[PBE] tetragonal ordered Rh3Ge0.5Si0.5 in No. 123: density = 10.71 g/cm³, mean distance to the nearest neighbour = 2.673 Å, lattice constant a = 3.819 Å, lattice constant c = 7.639 Å, mean distance from the Rh site to its 12 nearest neighbours = 2.701 Å
[rev-vdW-DF2] VPtSe2Te2 in P2/m: density = 7.728 g/cm³, mean distance to the nearest neighbour = 2.596 Å, lattice constant a = 5.778 Å, lattice constant b = 3.667 Å, lattice constant c = 6.692 Å, β of the conventional cell = 92.55 °
[PBEsol] orthorhombic GeO8Si2Ta in No. 25: density = 5.576 g/cm³, mean distance to the nearest neighbour = 1.810 Å, lattice constant a = 2.796 Å, lattice constant b = 3.586 Å, lattice constant c = 13.00 Å, mean distance from the Si site to its 4 nearest neighbours = 1.772 Å
[PBE+D3(BJ)] hexagonal MoSSe in No. 187: density = 6.214 g/cm³, mean distance to the nearest neighbour = 2.454 Å, lattice constant a = 3.210 Å, lattice constant c = 24.79 Å, mean distance from the Mo site to its 6 nearest neighbours = 2.463 Å
[PBE] tetragonal ordered KCl0.5Br0.5 in No. 99: density = 2.656 g/cm³, mean distance to the nearest neighbour = 3.386 Å, lattice constant a = 3.925 Å, lattice constant c = 23.56 Å, mean distance from the K site to its first shell of neighbours = 3.575 Å
[PBEsol] LaCu2Si2 in I4/mmm: density = 6.446 g/cm³, mean distance to the nearest neighbour = 2.553 Å, lattice constant a = 4.104 Å, lattice constant c = 9.854 Å, mean distance from the La site to its 16 nearest neighbours = 3.175 Å; vs lab value: a = 4.152, c = 9.932 Å (ThCr2Si2 type, powder, 300 K, X-ray diffraction)
[PBEsol] GeFe2O4 in Fd-3m, spins alternating (001) planes: density = 5.649 g/cm³, mean distance to the nearest neighbour = 1.876 Å; vs lab value: GeFe2O4 (spinel, Fd-3m): density = 5.55 g/cm³
[PBE] orthorhombic TiVW in No. 74: density = 9.711 g/cm³, mean distance to the nearest neighbour = 2.705 Å, lattice constant a = 5.082 Å, lattice constant b = 5.238 Å, lattice constant c = 7.263 Å, mean distance from the Ti site to its 16 nearest neighbours = 3.054 Å
[LDA] cubic Al2Ru in No. 225: density = 5.365 g/cm³, mean distance to the nearest neighbour = 2.498 Å, lattice constant a = 5.768 Å, mean distance from the Ru site to its 8 nearest neighbours = 2.498 Å; vs lab value: Al2Ru (Fddd): density = 6.206 g/cm³ (X-ray)
[PBE] rock-salt AgF: density = 6.684 g/cm³, mean distance to the nearest neighbour = 2.507 Å, lattice constant a = 5.014 Å, mean distance from the Ag site to its 6 nearest neighbours = 2.507 Å; vs lab value: density = 7.076 g/cm³ (rock salt (B1)), a = 4.92 Å (rocksalt, 298 K)
[PBEsol] trigonal ordered ZnS0.5Te0.5 in No. 156: density = 5.139 g/cm³, mean distance to the nearest neighbour = 2.402 Å, lattice constant a = 4.038 Å, lattice constant c = 6.646 Å, mean distance from the Zn site to its 4 nearest neighbours = 2.485 Å
[PBE+D3(BJ)] trigonal BaCl2 in No. 164: density = 3.295 g/cm³, mean distance to the nearest neighbour = 3.069 Å, lattice constant a = 4.755 Å, shortest distance from Ba to another atom = 3.069 Å; vs lab value: BaCl2 (Pnma): density = 3.82 g/cm³
[PBE+D3(BJ)] trigonal BiClCuP in No. 156: density = 6.672 g/cm³, mean distance to the nearest neighbour = 2.587 Å, lattice constant a = 3.813 Å, lattice constant c = 6.700 Å, mean distance from the Bi site to its 4 nearest neighbours = 2.757 Å
[r2SCAN] hexagonal InSnSr in No. 194: density = 5.622 g/cm³, mean distance to the nearest neighbour = 3.076 Å, lattice constant a = 4.817 Å, lattice constant c = 18.88 Å, mean distance from the In site to its 7 nearest neighbours = 3.152 Å
[PBEsol] ZnSiO3 in Cm: density = 4.722 g/cm³, mean distance to the nearest neighbour = 1.742 Å, lattice constant a = 11.94 Å, lattice constant b = 2.812 Å, lattice constant c = 6.216 Å, β of the conventional cell = 107.5 °; vs lab value: ZnSiO3 (amorphous): density = 3.86 g/cm³ (glass)
[PBEsol] RhAl5 in Amm2: density = 4.358 g/cm³, mean distance to the nearest neighbour = 2.663 Å, lattice constant a = 4.437 Å, lattice constant b = 2.958 Å, lattice constant c = 13.81 Å, mean distance from the Rh site to its 12 nearest neighbours = 2.748 Å
[PBE] orthorhombic O4SnZr in No. 65: density = 5.877 g/cm³, mean distance to the nearest neighbour = 2.102 Å, lattice constant a = 6.878 Å, lattice constant b = 6.943 Å, lattice constant c = 3.242 Å, mean distance from the Zr site to its 6 nearest neighbours = 2.111 Å
[r2SCAN] TiVW2N2 in C222: density = 11.87 g/cm³, mean distance to the nearest neighbour = 2.080 Å, lattice constant a = 5.962 Å, lattice constant b = 7.775 Å, lattice constant c = 5.968 Å
[PBE+D3(BJ)] monoclinic Sb2Sc2SeTe5 in No. 8: density = 6.265 g/cm³, mean distance to the nearest neighbour = 2.873 Å, lattice constant a = 13.92 Å, lattice constant b = 3.899 Å, lattice constant c = 10.27 Å, β of the conventional cell = 91.88 °
[PBE+D3(BJ)] rhombohedral Ga2Te3 in No. 166: density = 6.718 g/cm³, mean distance to the nearest neighbour = 2.792 Å, lattice constant a = 4.071 Å, lattice constant c = 26.98 Å, mean distance from the Ga site to its 6 nearest neighbours = 2.854 Å; vs lab value: Ga2Te3 (cubic, F-43m): density = 5.57 g/cm³ (298 K)
[r2SCAN] hexagonal GaGeSc in No. 194: density = 5.810 g/cm³, mean distance to the nearest neighbour = 2.714 Å, lattice constant a = 4.448 Å, lattice constant c = 6.250 Å, mean distance from the Ga site to its 7 nearest neighbours = 2.818 Å
[PBE] tetragonal La2O4Sn in No. 139: density = 6.334 g/cm³, mean distance to the nearest neighbour = 2.153 Å, lattice constant a = 4.342 Å, lattice constant c = 12.81 Å, mean distance from the Sn site to its 6 nearest neighbours = 2.253 Å
[rev-vdW-DF2] tetragonal CGe2 in No. 139: density = 5.797 g/cm³, mean distance to the nearest neighbour = 2.415 Å, lattice constant a = 2.902 Å, lattice constant c = 10.70 Å, mean distance from the C site to its 8 nearest neighbours = 2.415 Å
[r2SCAN] monoclinic Ge2Si2TiV in No. 5: density = 5.872 g/cm³, mean distance to the nearest neighbour = 2.535 Å, lattice constant a = 4.790 Å, lattice constant b = 8.299 Å, lattice constant c = 4.893 Å, β of the conventional cell = 119.2 °